Calculated properties

We ran r2SCAN on Zn2CdMgO4 (I-42m) and found that its highest polar longitudinal frequency is 610 cm-1.
When Mo3YLiO8 (P3m1) is calculated with r²SCAN+U and HSE06, the highest polar longitudinal frequency is 821 cm-1.
We ran r²SCAN+U and HSE06 on eldfellite (NaFeS2O8) and found that its highest polar longitudinal frequency is 1313 cm-1.
We ran r2SCAN on USr3O6 (P21/c) and found that its highest polar longitudinal frequency is 660 cm-1.
We ran r2SCAN on KBaPO4 (Pnma) and found that its highest polar longitudinal frequency is 1099 cm-1.
We ran r²SCAN and r²SCAN+rVV10 on matlockite-type BaIF (P4/nmm) and found that its highest polar longitudinal frequency is 309 cm-1.
We ran r2SCAN on GaInAg2S4 (I-4) and found that its highest polar longitudinal frequency is 368 cm-1.
We ran r2SCAN on BaSr4Au2O8 (I4/mmm) and found that its highest polar longitudinal frequency is 625 cm-1.